First-principles data

ordered Hf0.5Zr0.5O2 in Pc, O vacancy (V_O), polar orthorhombic phase, Hf and Zr in alternate (001) planes, charge +1, spin 1/2, on the O site with 1 Hf and 2 Zr at a mean 2.11 Å, about C1 symmetry, nucleus: Zr with 6 O at 2.10 to 2.22 Å, with the most spin
functional: HSE06
quadrupole coupling eQVzz/h of ⁹¹Zr: -56.1 MHz
field-gradient asymmetry η: 0.36
net spin on the atom (in its Voronoi cell): 0.276 electrons
net s spin on the atom (in its PAW sphere): 0.026 electrons
net p spin on the atom (in its PAW sphere): 0.008 electrons
net d spin on the atom (in its PAW sphere): 0.080 electrons

gaseous Rh(EtCp)(cod)⁻, doublet, anion of: (1,5-cyclooctadiene)(ethylcyclopentadienyl)rhodium
functional: ωB97X-D3(BJ)
remark: the ion is at best metastable
zero-point energy: 8.700 eV

gas-phase DEA channel AsO(OH) + e⁻ → AsO⁻ + OH
functional: ωB97M-V//ωB97X-D3(BJ)
remark: not checked against measurements
thermochemical threshold energy at 0 K: 2.66 eV

unsupported 8-cation-layer HfO2 (-101) slab cleaved from the monoclinic P21/c phase, O-to-N exchange at 3:2, 1× per face per 35 Å² cell
functional: r²SCAN+rVV10
remark: not checked against measurements
mean cation Bader charge in cation layer 1 (counted from the surface, mean of both faces): 2.49 e
mean cation Bader charge in cation layer 2 (counted from the surface, mean of both faces): 2.55 e
mean cation Bader charge in cation layer 3 (counted from the surface, mean of both faces): 2.63 e
mean cation Bader charge in cation layer 4 (counted from the surface, mean of both faces): 2.66 e

the (-101) twin boundary in β-Ga2O3
functional: HSE06
remark: not checked against measurements
work of separation: 1.50 J/m²

gas-phase dissociative ionization e⁻ + InMe(NMe3) → In(NMe3)⁺ + CH3 + 2 e⁻
functional: ωB97M-V//ωB97X-D3(BJ)
remark: not checked against measurements
thermochemical threshold energy at 0 K: 7.08 eV

clean tungsten (110) surface, reaction IiPr → C9H15N2* + H* (by C-H scission; IiPr = 1,3-diisopropylimidazol-2-ylidene), 1.13 nm² of surface per supercell
functional: r²SCAN+rVV10
Bader charge of the reacting W atom at the transition state: 0.25 e
Bader charge of the reacting C atom at the transition state: -0.23 e
Bader charge of the reacting H atom at the transition state: -0.15 e

Ru(0001)/a-SiO2/Ru(0001) (+1.1 O/nm²), Si atom (bonded to 3 O at 1.63 to 1.67 Å and 1 Si at 2.49 Å; 1.3 Å from the defect's centre; 4.4 Å into the amorphous SiO2 from the electrode's outer plane) at an O vacancy (3.8 Å into the amorphous SiO2 from the electrode's outer plane) in a stack
functional: PBEsol ΔSCF on r²SCAN geometries
remark: atoms' shifts narrowly missed their lab check; one small model of the interface; the shift's zero is unsure by a few tenths of an eV; the frozen core made Si's shifts 12% too large in test molecules
core-level Si 2p binding-energy shift (relative to the mean line 3 to 5.5 Å from the metal in the amorphous SiO2 without the defect): -0.92 eV
initial-state part of the Si 2p shift (relative to the mean line 3 to 5.5 Å from the metal in the amorphous SiO2 without the defect): -0.12 eV
final-state (screening) part of the Si 2p shift (relative to the mean line 3 to 5.5 Å from the metal in the amorphous SiO2 without the defect): -0.80 eV

amorphous Al2O3 surface with an OH density of 7.2 nm⁻², aniline adsorbed, 1.11 nm² supercell, gas pressure 10 Pa
functional: transition-state theory on r²SCAN+rVV10
remark: not checked against measurements; one patch of a glass that a learned potential made; the slab has a lower form
log10 of the equilibrium fractional coverage by the intact molecule, ignoring reactions (250 °C): -1.1

gas-phase reaction Rh(EtCp)(cod) + NH3 → Rh(NH2)(cod) + EtCpH, cod: 1,5-cyclooctadiene
functional: transition-state theory on CCSD(T)//PBE0-D3(BJ)
remark: not checked against measurements; the saddle lies below the separated products; the barrier from the reactants' complex may be much higher
log10 of the rate per molecule in s⁻¹ under 100 Pa of the co-reactant (200 °C): -15.3
log10 of the rate per molecule in s⁻¹ under 100 Pa of the co-reactant (300 °C): -12.1
log10 of the rate per molecule in s⁻¹ under 100 Pa of the co-reactant (400 °C): -9.9

amorphous SiO2 surface with an OH density of 4.1 nm⁻², reaction O-H* + HfCl4 → O-HfCl3* + HCl at a full inhibitor layer of (dimethylamino)trimethylsilane (bound by SiMe3(NMe2) + H* → SiC3H9* + C2H7N; 2.8 per nm²), less one molecule per cell,, 1.45 nm² of surface per supercell
functional: HSE06-D3(BJ)//r²SCAN+rVV10
remark: not checked against measurements; one patch of a glass that a learned potential made; the slab has a lower form
transition-state energy (relative to the separated reactants): -0.25 eV
activation barrier (from the adsorbed state): 0.71 eV
shift of the transition-state energy by the inhibitor (inhibited less uninhibited surface, each at its best site): 0.48 eV
reaction energy (from the separated reactants to the adsorbed products): -0.56 eV
reaction energy (from the separated reactants to the separated products): -0.14 eV

carbon in Fd-3m, complex of a substitutional Si dopant and interstitial H (Si_C–H_i), C1 geometry, q = +1
functional: r2SCAN
mean distance from H to 2 C neighbours (for the defect's H, 96-site cell, one k-point): 1.135 Å
net spin moment: 0 μB

(In, Gd)-codoped w-AlN with In on 12.5% and Gd on 12.5% of cation sites, zero external stress, random alloy modelled by one Al36In6Gd6N48 SQS
functional: r²SCAN+rVV10
remark: this method missed its lab check
electromechanical coupling kt²: 7.7 %

Nb2B3 in Cmcm, monocrystalline with (101) top facet, current flow in the plane of that facet and normal to [10-1], zero surface specularity
functional: r²SCAN + a Boltzmann size-effect model
remark: not checked against measurements; its bulk resistivity comes from a calculation that missed its lab check
square-wire resistivity at 295 K (5 nm wide): 46.9 μΩ cm
square-wire resistivity at 295 K (10 nm wide): 31.5 μΩ cm
square-wire resistivity at 295 K (20 nm wide): 23.7 μΩ cm

a 6-atom Ti cluster on Si(111), with one CH3 on each top Si atom, lowest form found, unreacted with the surface
functional: r²SCAN+rVV10
remark: this method missed its lab check; an atom lies within the surface; may include a change of the surface itself; includes the cost of raising sunken adatoms to the surface; rests on an intact structure that is metastable against reacting with the surface
binding energy per atom against isolated adatoms (positive if bound): 0.27 eV
energy to detach one atom as an isolated adatom: 1.08 eV

free-standing monolayer ZrNCl (β)
functional: r²SCAN+rVV10
calculated band gap: 2.19 eV

a-In–Ga–Zn–O with cation ratio In:Ga:Zn = 3:2:1, Ga atom (bonded to 4 O; 2.60 Å from the defect) at an O vacancy (charge +2; the missing O was bonded to 2 In and 1 Ga; nearest metals In at 2.0 Å, In at 2.4 Å, Ga at 2.6 Å, Ga at 3.0 Å and Ga at 3.4 Å)
functional: HSE06 on r²SCAN geometries
remark: such values missed their lab check; a learned potential made the glass
quadrupole coupling C_Q of ⁷¹Ga: 23.2 MHz

amorphous In-Ga-Zn oxide (In:Ga:Zn = 1:2:1), O atom (bonded to 2 In and 1 Ga; 3.68 Å from the defect) at an O vacancy holding two H (charge +2; as one H on metal and a hydroxyl; the missing O was bonded to 1 Ga and 3 Zn; nearest metals Zn at 1.8 Å, Zn at 1.9 Å, Zn at 2.1 Å, Ga at 2.4 Å and In at 3.4 Å)
functional: LAK on r²SCAN geometries
remark: such values missed their lab check; a learned potential made the glass
quadrupole coupling C_Q of ¹⁷O: 5.61 MHz

ordered In0.125Al0.875N in Cm, B incorporated on the N sublattice (B_N), ordered-alloy cell, site 2a, Al coordination number 4, mean interatomic distance to these Al atoms 1.94 Å
functional: DD-RSH-CAM
transition level above valence band (+4/+1): 1.92 eV
transition level below conduction band (+4/+1): 3.31 eV
transition level above valence band (+1/0): 2.36 eV
transition level below conduction band (+1/0): 2.87 eV
transition level above valence band (0/-1): 3.11 eV
transition level below conduction band (0/-1): 2.11 eV

gas-phase oxidative addition Ru(C2H5)Cp(CO) + SiH4 → RuH(C2H5)(SiH3)Cp(CO)
functional: ωB97X-D3(BJ)
remark: the bond is only partly broken in the product
Hirshfeld charge on the Ru in the product: 0.31 e

the reaction H2* → 2 H* on Ir(111) precovered with 1.9 CH2CHCH2 per nm², 1.03 nm² cell
functional: rev-vdW-DF2
remark: not checked against measurements
reaction energy (each species adsorbed separately): -0.80 eV

a-In–Ga–Zn–O with cation ratio In:Ga:Zn = 1:1:4, Zn atom (bonded to 4 O; 2.47 Å from the defect) at interstitial H (charge -1; as a hydroxyl; nearest metals Zn at 2.5 Å, In at 2.5 Å, Zn at 2.6 Å, Zn at 2.6 Å and In at 2.7 Å)
functional: r2SCAN
remark: not checked against measurements; a learned potential made the glass; it may ionize in a larger cell; metals trap two of the electrons, and in HSE06 such forms are almost never as stable as charge +1; includes a lasting rearrangement of the glass; without the cell's charged background, about 0.2 eV higher per unit of positive charge; with the core hole its sign may differ
initial-state Zn 1s binding-energy shift (relative to its element's mean in the defect-free film): 0.58 eV
initial-state Zn 1s binding-energy shift (relative to the same atom without the defect): 0.23 eV

low-density amorphous structure of InGaZnO4 at 4.75 grams per cubic centimetre, Zn atom (bonded to 5 O; 2.47 Å from the defect) at interstitial H (charge -1; as a hydroxyl; nearest metals Ga at 2.5 Å, Zn at 2.5 Å, Ga at 2.9 Å, Zn at 2.9 Å and Zn at 3.2 Å)
functional: LAK on r²SCAN geometries
remark: such values missed their lab check; a learned potential made the glass; metals trap two of the electrons, and in HSE06 such forms are almost never as stable as charge +1; includes a lasting rearrangement of the glass
quadrupole coupling C_Q of ⁶⁷Zn: -17.7 MHz

the gas-phase dissociative ionization e⁻ + WF6(PMe3) → WF6⁺ + PMe3 + 2 e⁻
functional: r²SCAN-D4//ωB97X-D3(BJ)
remark: not checked against measurements
thermochemical threshold energy at 0 K: 14.41 eV

transition state of the gas-phase reaction Ru(C2H5)Cp(CO) + Si(OH)3(Si(OH)3) → Ru(Si(OH)3)2(C2H5)Cp(CO), singlet path; second reactant: a molecular model of an oxygen vacancy, which is an Si-Si bond; surface modeled: silica
functional: ωB97X-D3(BJ)
magnitude of the imaginary frequency: 218 cm-1
total Hirshfeld charge on the first reactant's atoms: 0.12 e

amorphous In-Zn-O with In:Zn = 1:5, Zn atom (bonded to 5 O; 2.67 Å from the defect) at interstitial H (charge +1; as a hydroxyl; nearest metals Zn at 2.4 Å, Zn at 2.5 Å, Zn at 2.6 Å, Zn at 2.6 Å and Zn at 2.7 Å)
functional: HSE06 on r²SCAN geometries
remark: such values missed their lab check; a learned potential made the glass; includes a lasting rearrangement of the glass
quadrupole coupling C_Q of ⁶⁷Zn: 13.5 MHz

zinc blende Ga0.75Sc0.25N with Gd on 8.33% of the cation sites, stress-free, one quasi-random Ga32Sc12Gd4N48 cell
functional: r²SCAN+rVV10
volume per cation site: 25.14 Å³

V_O defect in amorphous In-Ga-Zn oxide, In/Ga/Zn = 3/1/2, N = 168 atoms, sample 2, EF − E_CBM = 0, with respect to ½O2
functional: r2SCAN
remark: a learned potential made the glass; not checked against measurements
formation energy at the most stable site (charge +2): 1.33 eV
formation energy at the most stable site (charge 0): 2.51 eV

amorphous In-Ga-O with In:Ga = 2:1, Ga atom (bonded to 5 O; 3.97 Å from the defect) at interstitial H (charge -1; as a hydroxyl; nearest metals Ga at 2.4 Å, In at 2.6 Å, In at 2.6 Å, Ga at 2.8 Å and In at 2.9 Å)
functional: LAK on r²SCAN geometries
remark: such values missed their lab check; a learned potential made the glass; metals trap two of the electrons, and in HSE06 such forms are almost never as stable as charge +1
quadrupole coupling C_Q of ⁷¹Ga: -5.2 MHz

clean (001) surface of silicon with 2×1 periodicity, reaction GeH4(g) → GeH3* + H* (dissociative adsorption) at the two atoms of one dimer (bare Ge and bare Ge), slab model with a 2.36 nm² lateral cell
functional: r²SCAN+rVV10
Ge-Ge distance at the transition state (a bond that the reaction forms): 2.90 Å
H-Ge distance at the transition state (a bond that the reaction forms): 1.66 Å
Ge-H distance at the transition state (a bond that the reaction breaks): 1.87 Å
lower bound on the transition state's imaginary frequency: 296 cm-1

a Si dangling bond (backed by three O) with added H near the interface of SiO2 on Si(001) (model 4), 3.3 Å into the amorphous SiO2 from interface 1
functional: r2SCAN
remark: one site in one model; this method missed its lab check
Si-H bond length (charge state 0): 1.465 Å
harmonic Si-H stretch wavenumber (charge state 0): 2323 cm-1
anharmonic Si-H stretch wavenumber (charge state 0): 2262 cm-1
harmonic Si-D stretch wavenumber (charge state 0): 1671 cm-1
anharmonic Si-D stretch wavenumber (charge state 0): 1640 cm-1

In-Ta co-doped m-HfO2 (P21/c), 12.5 cat% In and 12.5 cat% Ta, zero external stress, random alloy modelled by one Hf24In4Ta4O64 SQS
functional: LDA
remark: not checked against measurements
shortest edge of the pseudocubic cell: 5.044 Å
middle edge of the pseudocubic cell: 5.139 Å
longest edge of the pseudocubic cell: 5.207 Å